{"compound": "EuLaO3", "space_group": "No. 156", "method": "DFT (r2SCAN)", "calculated smallest valence-to-conduction band separation at the same k-point [eV]": 0.52}
{"compound": "CsF5PdRb2", "space_group": "No. 127", "method": "r2SCAN+rVV10", "calculated smallest valence-to-conduction band separation at the same k-point [eV]": 2.82}
{"compound": "F2KNi", "space_group": "No. 123", "method": "hybrid DFT (HSE06)", "calculated smallest valence-to-conduction band separation at the same k-point [eV]": 2.66}
{"compound": "PbS", "space_group": "No. 194", "method": "hybrid DFT (HSE06)", "calculated smallest valence-to-conduction band separation at the same k-point [eV]": 0.50, "lab value": "PbS (rocksalt, Fm-3m): smallest direct gap 0.41 eV (300 K, direct)"}